Task: estimate the harmonic transition-state theory on RPBE//rev-vdW-DF2 result for Al(CH$_3$)ClI* → Al(CH$_3$)I* + Cl* on Al/Cu-terminated η2-CuAl(001) (axes b < c < a).
Answer: lg(k$_{fwd}$/s⁻¹) at 200 °C 8.7, lg(k$_{fwd}$/s⁻¹) at 300 °C 9.5, lg(k$_{fwd}$/s⁻¹) at 400 °C 10.0, log₁₀(k_−1/s⁻¹), reverse step, per site with θ = 1 for each reacting adsorbate, T = 300 °C 10.1 and common logarithm of the reaction probability per molecule striking the surface from the gas at 300 °C 0.0

Q: What does harmonic transition-state theory on RPBE//rev-vdW-DF2 give for *SiClN(C(CH$_3$)(NCH$_3$))(CH$_3$) → *Me-amd + *SiCl on CoSi$_2$(110) (Co/Si-term.) (Me-amd: N,N'-dimethylacetamidinate)?
A: The lg(k$_{fwd}$/s⁻¹) at 200 °C is 10.3, the lg(k$_{fwd}$/s⁻¹) at 300 °C is 10.8, the lg(k$_{fwd}$/s⁻¹) at 400 °C is 11.2 and the log₁₀(k_−1/s⁻¹), reverse step, per site with θ = 1 for each reacting adsorbate, T = 300 °C is 1.6.

Q: What does harmonic transition-state theory on r2SCAN+rVV10//rev-vdW-DF2 give for the reaction RuH2(PF3)4* → RuH2(PF3)3* + PF3* on Al-terminated RuAl(100) precovered with 14.9 Al per nm² (1.61 nm² cell) (remark: the same calculation in rev-vdW-DF2 missed its lab check on clean surfaces' barriers; the layer is metastable; may be too fast, as any rise to the separated fragments isn't counted)?
A: The lg(k$_{fwd}$/s⁻¹) at 200 °C is 6.7, the lg(k$_{fwd}$/s⁻¹) at 300 °C is 7.9, the lg(k$_{fwd}$/s⁻¹) at 400 °C is 8.8 and the common logarithm of the reaction probability per molecule striking the surface from the gas at 300 °C is -4.5.

Q: What does harmonic transition-state theory on optB88-vdW//rev-vdW-DF2 give for dissociation of adsorbed Si$_3$H$_8$ into adsorbed SiH$_3$SiH$_2$ and SiH$_3$ on the Si-terminated (112) surface of tetragonal MoSi$_2$ carrying 1.8 C$_6$H$_6$ per nm² (supercell area of 1.65 nm²) (remark: the same calculation in rev-vdW-DF2 missed its lab check on clean surfaces' barriers; only an estimate, as no saddle converged)?
A: The lg(k$_{fwd}$/s⁻¹) at 200 °C is 1.9, the lg(k$_{fwd}$/s⁻¹) at 300 °C is 3.5, the lg(k$_{fwd}$/s⁻¹) at 400 °C is 4.7 and the log10 of the reactive uptake coefficient at 300 °C, excluding site blocking by the layer is -5.7.

Task: estimate the harmonic transition-state theory on r2SCAN+rVV10//rev-vdW-DF2 result for IrF* → Ir* + F* on Si-precovered Ir(111) (16.5 Si/nm²) (supercell area of 1.03 nm²) (remark: the same calculation in rev-vdW-DF2 missed its lab check on clean surfaces' barriers; the surface itself rearranges; the layer rearranges into a lower form than its reference; the layer has a lower arrangement that the search missed; counts from the reactant's rearranged layer; the top may be too high, as its layer is in a higher form than the reactant's; the layer is metastable).
Answer: lg(k$_{fwd}$/s⁻¹) at 200 °C 7.3, lg(k$_{fwd}$/s⁻¹) at 300 °C 8.2 and lg(k$_{fwd}$/s⁻¹) at 400 °C 8.9

Task: estimate the harmonic transition-state theory on r2SCAN+rVV10//rev-vdW-DF2 result for the surface reaction cyclo[CH$_2$CH$_2$CH$_2$CHCH]* -> cyclo[CH$_2$CH$_2$CHCHCH]* + H* on mixed Ni–Si-terminated NiSi(010) (cell setting with b < a < c) (remark: the same calculation in rev-vdW-DF2 missed its lab check on barriers; the saddle has no imaginary mode on a rigid slab; the barrier may be too low, as DFT didn't follow the whole path).
Answer: lg(k$_{fwd}$/s⁻¹) at 200 °C 0.5, lg(k$_{fwd}$/s⁻¹) at 300 °C 2.5, lg(k$_{fwd}$/s⁻¹) at 400 °C 3.9, log₁₀(k_−1/s⁻¹), reverse step, per site with θ = 1 for each reacting adsorbate, T = 300 °C 3.9 and common logarithm of the reaction probability per molecule striking the surface from the gas at 300 °C 0.0

Task: estimate the harmonic transition-state theory on RPBE//rev-vdW-DF2 result for the NH$_3$* → NH$_2$* + H* step on ruthenium(10$\bar{1}$5) carrying 1.2 preadsorbed 1,3-cyclohexadiene (chd) molecules per nm² (1.69 nm² cell, chd: 1,3-cyclohexadiene).
Answer: lg(k$_{fwd}$/s⁻¹) at 200 °C 1.1, lg(k$_{fwd}$/s⁻¹) at 300 °C 3.0, lg(k$_{fwd}$/s⁻¹) at 400 °C 4.4 and log₁₀(k_−1/s⁻¹), reverse step, per site with θ = 1 for each reacting adsorbate, T = 300 °C -1.7

Task: estimate the harmonic transition-state theory on rev-vdW-DF2 result for the reaction SiH4* → SiH3* + H* on Si-terminated PtSi(011) (axes b < a < c) precovered with 3.8 CH2CHCH2 per nm² (supercell area of 1.58 nm²) (remark: this method missed its lab check on clean surfaces' barriers; the barrier may be too low, as DFT didn't follow the whole path).
Answer: lg(k$_{fwd}$/s⁻¹) at 200 °C 4.3, lg(k$_{fwd}$/s⁻¹) at 300 °C 5.3, lg(k$_{fwd}$/s⁻¹) at 400 °C 6.1, log₁₀(k_−1/s⁻¹), reverse step, per site with θ = 1 for each reacting adsorbate, T = 300 °C 2.8 and log10 of the reactive uptake coefficient at 300 °C, excluding site blocking by the layer -6.4

Task: estimate the harmonic transition-state theory on r2SCAN+rVV10//rev-vdW-DF2 result for the reaction Ti(CH3)Cl3* → Ti(CH3)Cl2* + Cl* on Si-terminated C54-TiSi2(111) precovered with 5.9 I per nm² (1.36 nm² cell) (remark: the same calculation in rev-vdW-DF2 missed its lab check on clean surfaces' barriers; an adsorbed state may be short-lived; the layer has a lower arrangement that the search missed; may be too fast, as any rise to the separated fragments isn't counted).
Answer: lg(k$_{fwd}$/s⁻¹) at 200 °C 7.9, lg(k$_{fwd}$/s⁻¹) at 300 °C 8.6 and lg(k$_{fwd}$/s⁻¹) at 400 °C 9.0

Task: estimate the harmonic transition-state theory on RPBE//rev-vdW-DF2 result for the reaction Si3H8* → SiH3SiH2* + SiH3* on Si-terminated tetragonal WSi2(112) precovered with 12.9 O per nm² (1.24 nm² cell) (remark: the surface itself rearranges; it may split as it lands; the layer rearranges into a higher form than its reference, and a lower one may exist; may include a further rebuilding of the surface; a lower path may have been missed; no saddle, and the path may rise further; the reactant is unbound in this method, so this means little).
Answer: lg(k$_{fwd}$/s⁻¹) at 200 °C -16.3, lg(k$_{fwd}$/s⁻¹) at 300 °C -11.2 and lg(k$_{fwd}$/s⁻¹) at 400 °C -7.7

Task: estimate the harmonic transition-state theory on RPBE//rev-vdW-DF2 result for CH$_3$OH* dissociation to CH$_3$O* + H* on CO/Mo(110) with 12.5 CO species/nm² (supercell area of 1.12 nm²) (remark: the reactant is unbound in this method, so this means little).
Answer: lg(k$_{fwd}$/s⁻¹) at 200 °C 6.3, lg(k$_{fwd}$/s⁻¹) at 300 °C 7.4 and lg(k$_{fwd}$/s⁻¹) at 400 °C 8.2

Task: estimate the harmonic transition-state theory on optB88-vdW//rev-vdW-DF2 result for CH$_3$CH* → CH$_3$C* + H* on θ-CuAl$_2$(101) (Al/Cu-terminated) (remark: the same calculation in rev-vdW-DF2 missed its lab check on barriers).
Answer: lg(k$_{fwd}$/s⁻¹) at 200 °C 1.1, lg(k$_{fwd}$/s⁻¹) at 300 °C 3.2, lg(k$_{fwd}$/s⁻¹) at 400 °C 4.6 and log₁₀(k_−1/s⁻¹), reverse step, per site with θ = 1 for each reacting adsorbate, T = 300 °C 6.3